Compound, Symmetry, System, Method, Remark, Result
P at the coincidence heterointerface of Ir(111) on Si-terminated 3C-SiC(111), -, "substituting on the most compressed Ir site, one solute atom per 0.77 nm², matched at 4:3 surface cells, rotated by 30°, SiC strained by 1.9% and 1.9%", DFT (r2SCAN), "not checked against measurements; an idealized interface, with no sites tried inside the SiC", segregation energy from substitutional solution in bulk iridium (negative when the solute is bound) -0.58 eV
"molecular O2 trapped interstitially in an amorphous In/Ga/Zn oxide, In:Ga:Zn = 5:1:6", -, "at a site beside a void where it rests at charge 0 as a triplet O2 molecule, with O bonded to no metal, and O bonded to In at 2.60 Å, Fermi level at the conduction band minimum, against O2 gas", DFT (r2SCAN), "a learned potential made the glass; not checked against measurements, and a related check on crystals missed; without dispersion; one site in one model", "defect formation energy, q = 0 0.82 eV; defect formation energy, q = -1 0.40 eV"
atomic H adsorbed on Mo(110) precovered with 14.3 Si per nm², -, 1.75 nm² cell, RPBE//rev-vdW-DF2, the same calculation in rev-vdW-DF2 missed its lab check on clean surfaces; the surface itself rearranges; the clean surface's cell may differ in width, adsorption energy difference from the bare surface (positive if weaker) 0.25 eV
bare (0001) surface of α-Al2O3, -, "ordered monolayer of C6H6O (R-OH → RO* + H*, R = phenyl, H* on a surface anion)", BEEF-vdW on rev-vdW-DF2 geometries, this kind of calculation missed its lab check, "most stable coverage by energy per molecule (among 2.56, 3.41 and 5.11) 3.41 molecules/nm²"
vacuum-separated ZrO2 (011) slab containing 8 cation planes and constructed from the non-centrosymmetric orthorhombic structure (space group Pca2_1), -, "polar axis c, 1×2 cell, with 3 × (F⁻ added on the positive face and O replaced by F on the negative face) per 76 Å² cell", r2SCAN+rVV10, not checked against measurements; it may have no barrier to the lower form; only metastable, mean bond distance from O to its 3 nearest-neighbor cations at the surface the polarization points away from 2.11 angstrom; average Bader charge of O bonded to 3 cations at the negative polar face -1.31 e
amorphous HfO2 with 6.7 OH per nm², -, "reaction O-H* + HfCp(NMe2)3 → O-Hf(C5H5)(NMe2)2* + HNMe2 (HfCp(NMe2)3 = (cyclopentadienyl)tris(dimethylamido)hafnium) at a full inhibitor layer of 1,3-dimethylimidazol-2-ylidene (bound by IMe + H* → C5H9N2*; 0.8 per nm²), 1.19 nm² cell", HSE06-D3(BJ)//r2SCAN+rVV10, not checked against measurements; one patch of a glass that a learned potential made; the top may be a constrained point on the way into the layer, "TS energy relative to separated reactants -1.01 eV; ΔETS, inhibited minus uninhibited surface, each at its best site 0.74 eV"
gas-phase reaction W(CO)5(PMe3) → W(CO)4(PMe3) + CO, -, -, a collision-limit estimate on CCSD(T)//PBE0-D3(BJ), not checked against measurements, log10 of the upper limit to the high-pressure-limit rate constant (s⁻¹) at 200 °C -2.5; log10 of the upper limit to the high-pressure-limit rate constant (s⁻¹) at 300 °C 1.0; log10 of the upper limit to the high-pressure-limit rate constant (s⁻¹) at 400 °C 3.5
Cu, Fm-3m, "free-standing 3.1 nm thick (111) film, 15 atomic layers, 300 K, current along [1-21]", DFT (r2SCAN), not checked against measurements, width-normalized ballistic conductance at ΔEF = -0.2 eV 42.7 G₀/nm; width-normalized ballistic conductance at ΔEF = -0.1 eV 43.0 G₀/nm; width-normalized ballistic conductance at ΔEF = +0.1 eV 43.6 G₀/nm; width-normalized ballistic conductance at ΔEF = +0.2 eV 43.6 G₀/nm
gaseous PtI2, -, -, PBE0-D3(BJ), spin-orbit coupling is treated only roughly, "electric dipole moment 0.00 D; HOMO energy -7.64 eV; calculated HOMO–LUMO separation 2.73 eV; zero-point energy, E_ZPE 3.0 kJ mol⁻¹; Sm° (T = 298 K) 319 J/(mol K)"
aqueous complexation reaction [Ru(H2O)6]2+ + C2H3N3 = [Ru(C2H3N3)(H2O)5]2+ + H2O, -, "ligand, in any protonation state: 1,2,4-triazole", ωB97M-V/SMD//B3LYP-D4 with no outer waters, this method missed its lab check; the method's mean absolute error on like measurements is 8.1 log units, binding constant expressed as log10 K at 25 °C 7.1; ΔrG° at 25 °C -40.3 kJ mol⁻¹
gas-phase reaction between NbF5 and atomic H yielding NbF4 and HF by abstraction, -, -, ωB97X-D3(BJ), -, reacting Nb-F bond length in reactant 1 1.87 angstrom; MBO(Nb–F) for the reacting bond in the first reactant 0.93; Hirshfeld partial charge on the Nb atom of the first reactant 1.16 e
atomic Cu adsorbed on Al-terminated θ-CuAl2(001) precovered with 3.4 CH3CH(CH2)CH3 per nm², -, 1.46 nm² cell, rev-vdW-DF2, the surface itself rearranges, Bader charge on the adsorbate (net) -1.23 e; change in work function due to adsorption 0.04 eV; highest harmonic vibrational frequency of the adsorbate 179 cm^-1
the gas-phase dissociative ionization e⁻ + 4-MeOC6H4NH2 → C7H8NO⁺ (SMILES COc1ccc([NH])cc1) + H + 2 e⁻, -, parent molecule: 4-methoxyaniline, ωB97M-V//ωB97X-D3(BJ), -, minimum energy thermochemically required for the reaction at 0 K 10.75 eV
amorphous In-Ga-Zn oxide (In:Ga:Zn = 1:1:2), -, "O atom (bonded to 2 In and 1 Zn at 1.92 to 2.08 Å), defect-free, quenched sample 3", LAK on r2SCAN geometries, such values missed their lab check; a learned potential made the glass, ¹⁷O C_Q 4.32 MHz
gaseous Te(NMe2), -, name: (dimethylamido)tellurium, binary-encounter-Bethe (BEB) theory on Hartree-Fock orbitals with an ωB97M-V threshold, not checked against measurements; its ionization threshold is unsure, peak value of the total electron ionisation cross-section Q_ion 13.0 Å²; electron energy at the ionization cross section maximum 64 eV
tungsten in place of an ruthenium atom in amorphous Ru70Ta30, -, mean over sites, RPBE on r2SCAN geometries, the same calculation in r2SCAN missed its lab check; a learned potential made the glass; some hops don't start from their lowest state; sites were chosen for an easy hop of the host's atom, "vacancy-mechanism activation energy referenced to Ru self-diffusion, ΔEm − Eb with Eb positive for attraction -0.23 eV"
disilicon dinitride oxide, "Cmc21, no. 36", "Al atom occupying a Si lattice site, charge +1, spin 1, about C1 symmetry, nucleus: Si with 1 O at 1.60 Å and 3 N at 1.70 to 1.77 Å, 1.77 Å from the atom with the most spin, mean of 2 alike", hybrid DFT (HSE06), the isotropic part lacks core polarization, eigenvalue of A(²⁹Si) closest to zero 11.7 MHz; ²⁹Si hyperfine parameter A2 (principal values ordered by magnitude) 12.1 MHz; ²⁹Si principal hyperfine coupling constant of largest magnitude 12.4 MHz
"clean (010) face of orthorhombic NiSi (Pnma, shortest axis b)", -, "C atom (bonded to 3 H and Si; one of 3 alike) of intact adsorbed SiHMe3, coverage 0.89 per nm²", PBEsol ΔSCF on r2SCAN+rVV10 geometries, "not checked against measurements; the thin slab distorts; the surface is metastable, as it has a lower form; the hole is probably overscreened in this small cell", "core-level C 1s binding-energy shift (relative to C bonded to 3 H and Si in gaseous SiHMe3, after adding the adsorbate-free surface's work function) -0.76 eV"
amorphous InGaZnO4 (cooled at 270 K/ps), -, "In atom (bonded to 5 O; 3.94 Å from the defect) at an O vacancy holding two H (charge 0; as two H on metals; the missing O was bonded to 2 In and 2 Zn; nearest metals Zn at 1.8 Å, Zn at 2.0 Å, In at 2.2 Å, Ga at 3.4 Å and Ga at 3.5 Å)", DFT (r2SCAN), "such values missed their lab check, which had only other elements; a learned potential made the glass; includes a lasting rearrangement of the glass", ¹¹⁵In NMR quadrupolar coupling parameter C_Q 336 MHz; EFG asymmetry parameter η 0.35
"SiH3N(CH3)2* -> SiH2N(CH3)2* + H* on IrSi(011) with Si termination, in the b < a < c setting", -, -, harmonic transition-state theory on rev-vdW-DF2, this method missed its lab check on barriers; it probably has a faster way to split; the saddle is mainly another motion than the bond's breaking, log10 of the backward rate constant in site⁻¹ s⁻¹ at 300 °C and unit coverages -1.0; log10 of the reaction probability per gas-surface collision at 300 °C 0.0
the aqueous cleavage of the Ge-Sn bond of Ge(OH)3-SnH3 (a cluster model of GeSn) by F⁻, -, "3 further explicit waters, etchant at 1 mol/L, associative path", r2SCAN-D4/SMD//B3LYP-D4, this method missed its lab check, "relative Gibbs energy of IM3 at 25 °C (bond broken, new group bound to the center, separated reactants = 0) 67.1 kJ mol⁻¹; Gibbs free energy of the fourth transition state (H transfer) relative to the separated reactants at 25 °C 86.2 kJ mol⁻¹; Gibbs free energy of the product complex relative to the separated reactants at 25 °C 26.9 kJ mol⁻¹"
amorphous In2O3, -, "reaction In-O + HF → In-F + H-O of one molecule with one In-O bond, lowest found in a search over such bonds", PBE0-D3(BJ) on r2SCAN+rVV10 geometries, the same calculation in r2SCAN+rVV10 missed its lab check on reaction energies; a learned potential made the glass; the search is unsure in glasses with a metal; the attacked bond doesn't fully break, E(product) − E(empty glass) − E(free molecule) -1.24 eV
reaction 11/4 IrSi(s) + IrF6(g) → 5/4 Ir3Si(s) + 3/2 SiF4(g), -, -, optB88-vdW//rev-vdW-DF2, "this method missed its lab check, putting depositions too far uphill", "electronic energy change of the reaction, ΔE -11.60 eV; Gibbs reaction energy at 200 °C, all gases at 1 bar each -11.85 eV; Gibbs reaction energy at 300 °C, all gases at 1 bar each -11.91 eV; Gibbs reaction energy at 400 °C, all gases at 1 bar each -11.96 eV"
the reaction TaH3(cyclo[CCHCHCHCH])(Cp)* → TaH3(Cp)* + cyclo[CCHCHCHCH]* on Si-terminated TaSi2(10-12), -, -, RPBE//rev-vdW-DF2, this method puts whole depositions too far uphill; the surface itself rearranges, reaction energy at infinite separation of the adsorbed species -0.78 eV